Calculations on an isolated sheet of gallium(II) telluride (R3m) (4-layer) with HSE06@PBE (remark: doubtful) yield an EA of 3.98 eV.
With DFT (LDA), we obtain for a neutral V$_\text{Hg}$ center in CsCl-type HgLi (Pm$\bar{3}$m) (32-site supercell) a DOS near E$_F$ (about ±0.4 eV) of 0.314 states/eV per atom.